Calculated properties

rhombohedral ordered Mg0.6Zn0.4O [R-3m], at a pressure of 8 GPa
functional: GGA-PBE
average electron effective mass: 0.33 m_e

Ga4TeSeS2, two-dimensional structure, +4% in-plane biaxial strain
functional: r2SCAN+D3(BJ)
average electron effective mass: 0.20 m_e

Mg2ZnO3 [P-3m1]
functional: DFT-LDA
average electron effective mass: 0.30 m_e

trigonal MgCd2ZnTe4 [P3m1]
functional: rSCAN
average electron effective mass: 0.14 m_e

triclinic LiCuMn2O4 [P-1]
functional: GGA-PBE
remark: doubtful: the gap is so narrow that the bands may be inverted
average electron effective mass: 0.79 m_e

monoclinic Hf2ZrSiO8 [P2], lattice parameters set to Hf2ZrTiO8 values
functional: PBE+U
average electron effective mass: 1.06 m_e

hexagonal ordered Na0.5Li0.5S [P-6m2]
functional: PBEsol+D3(BJ)
average electron effective mass: 0.55 m_e

Ta3NbO10 [Pmm2]
functional: GGA-PBEsol
average electron effective mass: 0.55 m_e

monoclinic Ge5Si9 [C2], ε_biax = +1.6% in the (001) plane
functional: GGA-PBE
average electron effective mass: 0.28 m_e

orthorhombic CsCdF2I [Pmmm], lattice parameters set to CsPbF2I values
functional: PBE+D3(BJ)
average electron effective mass: 0.38 m_e

MgZnSn2O6 [R3], -0.75% biaxial strain in the (0001) plane
functional: r2SCAN+D3(BJ)
average electron effective mass: 0.27 m_e

monoclinic In3GaAl2N6 [Cm], ε_biax = +2% in the (100) plane
functional: GGA-PBE
average electron effective mass: 0.11 m_e

monoclinic SnGe2SiO8 [C2/m]
functional: GGA-PBEsol
average electron effective mass: 0.26 m_e

rhombohedral Li2TaSbO6 [R3]
functional: GGA-PBEsol
average electron effective mass: 0.70 m_e

tetragonal ordered Zr0.5Ti0.5O2 [P-4m2], at a pressure of 6 GPa
functional: mBJ
remark: doubtful
average electron effective mass: 1.82 m_e

tetragonal ordered Mg0.8Cd0.2O [I4/mmm]
functional: GGA-PBEsol
average electron effective mass: 0.33 m_e

cubic perovskite CsSrF3
functional: GGA-PBEsol
average electron effective mass: 0.46 m_e

KSrI3 [P4/mbm]
functional: GGA-PBE
average electron effective mass: 0.35 m_e

monoclinic HfSn3O8 [P2/m], lattice parameters set to HfTi3O8 values
functional: GGA-PBE
average electron effective mass: 0.32 m_e

tetragonal GeHf5N8 [I-4]
functional: GGA-PBE
average electron effective mass: 0.68 m_e

monoclinic Ca2SiO4 [P21/c]
functional: GGA-PBEsol
average electron effective mass: 0.47 m_e

cubic Na3BiSe3 [P213]
functional: DFT-LDA
average electron effective mass: 0.87 m_e

rhombohedral MgSiN2 [R3m], +3% biaxial strain parallel to (0001), zero out-of-plane strain
functional: AM05
average electron effective mass: 0.23 m_e

trigonal PbZnS2 [P3m1]
functional: GGA-PBEsol
average electron effective mass: 0.41 m_e